Computed values

At the HISS level, tetragonal CuLaOTe [P4/nmm] (keeping the AcCuOTe lattice) shows a wavenumber of the lowest-lying optical phonon at the Brillouin zone centre (negative if imaginary) of 37.71 cm⁻¹.
At the MACE-MPA-0 (machine-learned potential) level, Ni3PtN [Pm-3m] shows a wavenumber of the lowest-lying optical phonon at the Brillouin zone centre (negative if imaginary) of 103.3 cm⁻¹.
At the PET-OMat-S (machine-learned potential) level, monoclinic Ta2Ti2C3 [C2/m] (keeping the Cr2Ta2C3 lattice) shows a wavenumber of the lowest-lying optical phonon at the Brillouin zone centre (negative if imaginary) of 148.1 cm⁻¹.
At the PET-OMat-S (machine-learned potential) level, Ti2WRu [Fm-3m] shows a wavenumber of the lowest-lying optical phonon at the Brillouin zone centre (negative if imaginary) of 140.5 cm⁻¹.
At the DFT (r2SCAN) level, Ag2Sc2S3Se [C2] shows a wavenumber of the lowest-lying optical phonon at the Brillouin zone centre (negative if imaginary) of 25.17 cm⁻¹, a one-third of the trace of the high-frequency dielectric tensor of 6.046 and a n∞ (orientational average) of 2.459.
At the DFT (r2SCAN) level, LiCd2GaS4 [I-42m] (+3% biaxial strain in the (001) plane) shows a wavenumber of the lowest-lying optical phonon at the Brillouin zone centre (negative if imaginary) of 66.50 cm⁻¹.
According to DFT (r2SCAN), tetragonal Al6As5Sb [P-4m2] has a wavenumber of the lowest-lying optical phonon at the Brillouin zone centre (negative if imaginary) of 59.11 cm⁻¹, an isotropic average of the lattice thermal conductivity tensor at 300 K of 48.37 W/(m·K), a lattice thermal conductivity perpendicular to the c axis at 300 K of 56.94 W/(m·K) and an average κL at 300 K (isotopically pure) of 48.85 W/(m·K).
According to DFT (PBEsol), rhombohedral SnNiF6 [R-3] (under an applied pressure of 2.5 GPa) has a wavenumber of the lowest-lying optical phonon at the Brillouin zone centre (negative if imaginary) of 151.5 cm⁻¹.